Simulation summary

monoclinic HfO2 [P21/c], F on O's site next to Sc on Hf's site
functional: HSE06
total magnetization for charge state q = +1: 1 μ_B
total magnetization for charge state q = 0: 0 μ_B
total magnetization for charge state q = -1: 1 μ_B